Calculated properties

thermal ALD of Pt on Pt(111) using Pt(CH2CHCH2)2 and N2H4, doses: 10 Pa for 2 s then 100 Pa for 10 s, with 5 s purges
functional: a mean-field microkinetic model on r²SCAN+rVV10//rev-vdW-DF2 (worse than guessing on published processes)
remark: this model missed its lab check; the precursor already loosens a ligand as it lands; the model has no sink for the precursor's carbon, so any that stays limits growth; self-limited growth; growth that counts as self-limited may still rise with the dose
net Pt GPC at 300 °C: 16 atoms/nm²
net Pt GPC at 400 °C: 7.6 atoms/nm²